{"compound": "Cr2Al", "space_group": "P-3m1", "system": "(10-10) surface, 3.5 Å film", "method": "DFT-PBEsol", "density of states N(E) averaged over approximately E_F ± 0.2 eV [states/eV per atom]": 0.880}
{"compound": "ErPd2Si2 (100) surface", "space_group": "No. 139", "system": "8.2 Å film", "method": "PET-OMat-S (machine-learned potential)", "γ_surf [J/m^2]": 1.40}
{"compound": "Hf8C3N4", "space_group": "No. 12", "system": "Hf-site Zr (Zr_Hf) (next to 1 C and 4 N), 1 in 16", "method": "DFT (r2SCAN)", "substitutional energy [eV]": -0.09}
{"compound": "YNbSn", "space_group": "P4/nmm", "system": "neutral Nb-on-Y antisite, 24-atom cell, from the pure elements", "method": "DFT (r2SCAN)", "formation enthalpy [eV]": 1.77}
{"compound": "Zr4Ir4Cu4AlGa3", "space_group": "No. 215", "method": "DFT (r2SCAN)", "volume per atom [Å^3/atom]": 15.5}
{"compound": "Ti5Ru", "space_group": "P63/mmc", "system": "(10-10) surface, 4.7 Å film", "method": "DFT (r2SCAN)", "γ_surf [J/m^2]": 1.70}
{"compound": "MoWFe6Si4", "space_group": "No. 139", "method": "SevenNet-l3i5 (machine-learned potential)", "bulk modulus B [GPa]": 210}
{"compound": "Nb2AlC MAX phase", "system": "Nb-site Ca (Ca_Nb), 1 in 16", "method": "hybrid DFT (HSE06)", "substitutional energy [eV]": 2.58}
{"compound": "Co2PdNi4 (11-20) surface", "space_group": "No. 166", "system": "5.0 Å film", "method": "DFT-PBEsol", "γ_surf [J/m^2]": 2.43}
{"compound": "Ti4C2SbP", "space_group": "P-6m2", "system": "neutral Sb-on-P antisite, 32-atom cell, from the pure elements", "method": "DFT (r2SCAN)", "formation enthalpy [eV]": 2.41}
{"compound": "Mg2Zr2Ti (110) surface", "space_group": "No. 139", "system": "8.5 Å film", "method": "DFT (LDA)", "density of states N(E) averaged over approximately E_F ± 0.2 eV [states/eV per atom]": 1.282}
{"compound": "Cd3ZnS3Te", "space_group": "No. 1", "system": "Cd-site Ag (Ag_Cd) (site 2 of 6), 1 in 12", "method": "hybrid DFT (HSE06)", "remark": "doubtful", "substitutional energy [eV]": 1.58}
{"compound": "Sr2ScSbO6", "space_group": "No. 87", "system": "neutral Sb-on-Sr antisite (Sb_Sr), 30-atom cell", "method": "hybrid DFT (HSE06)", "calculated largest E_g near the Fermi energy [eV]": 2.409, "calculated occupied-unoccupied gap [eV]": 1.195, "total magnetization of the cell [μB]": 1, "maximum atom-resolved spin moment [μB]": 0.235}
{"compound": "CoRh2Pd12", "space_group": "No. 12", "method": "DFT (r2SCAN)", "volume per atom [Å^3/atom]": 14.6}
{"compound": "HfTiSSe3", "space_group": "No. 12", "system": "2D sheet, 1 layer", "method": "rVV10", "work function [eV]": 5.52}
{"compound": "Ba2GeP2", "space_group": "No. 14", "method": "DFT (LDA)", "calculated largest E_g near the Fermi energy [eV]": 0.502, "calculated occupied-unoccupied gap [eV]": 0.502}
{"compound": "MgZn3SeTe3 (010) surface", "space_group": "No. 8", "system": "10.7 Å film", "method": "hybrid DFT (HSE06)", "CBM depth below vacuum [eV]": 3.24}
{"compound": "In9Sn2Bi", "space_group": "No. 123", "system": "neutral interstitial C atom (C_i), 24-atom cell", "method": "DFT (r2SCAN)", "remark": "doubtful: the cells may differ in a second way, such as a distortion that only some of them made, so their differences needn't come from the stated change", "largest displacement of a host atom [Å]": 0.712}
{"compound": "Nb2W2S5Se3", "space_group": "Cm", "system": "neutral S vacancy (site 5 of 5), 24-atom cell", "method": "MS-PBEl", "density of states N(E) averaged over approximately E_F ± 0.4 eV [states/eV per atom]": 0.208}
{"compound": "TiPt2Se3Te3", "space_group": "No. 156", "system": "Te-site Cl (Cl_Te) (site 3 of 3), 1 in 12", "method": "rVV10", "substitutional energy [eV]": -0.19}
{"compound": "Nb5W4Al (101) surface", "space_group": "No. 123", "system": "12.7 Å film", "method": "hybrid DFT (HSE06)", "calculated VBM–CBM gap [eV]": 0.00}
{"compound": "Sc5Ag4Zn (101) surface", "space_group": "No. 123", "system": "13.2 Å film", "method": "DFT (r2SCAN)", "work function [eV]": 3.47}
{"compound": "Ba3Si6N2O12", "space_group": "P-3", "system": "As substituting for N, 1 in 4", "method": "hybrid DFT (HSE06)", "remark": "doubtful: two programs disagree under PBEsol", "substitutional energy [eV]": 5.64}
{"compound": "ZrTi5C6 (010) surface", "space_group": "No. 12", "system": "9.3 Å film", "method": "HISS", "density of states N(E) averaged over approximately E_F ± 0.2 eV [states/eV per atom]": 0.181}